First-principles data

hybrid DFT (HSE06) gives the (101) surface plane of Hf<sub>4</sub>CoAg intermetallic in P4/mmm (9.1 Å thick) a total magnetic moment per atom of 0.1 μB per atom.
DFT (PBEsol) gives the (10-10) surface of Zr2VC in P63/mmc (11.1 Å film) (remark: doubtful: the cells may differ in a second way, such as a distortion that only some of them made, so their differences needn't come from the stated change) a total magnetic moment per atom of 0.1 μB per atom.
DFT (r2SCAN) gives the (001) surface plane of MnGeO<sub>3</sub> in C2/c (5.2 Å thick) (remark: not the ground state) a total magnetic moment per atom of 1.0 μB per atom.
WC gives the (110) surface plane of B2 GdCu (14.6 Å thick) a total magnetic moment per atom of 3.6 μB per atom.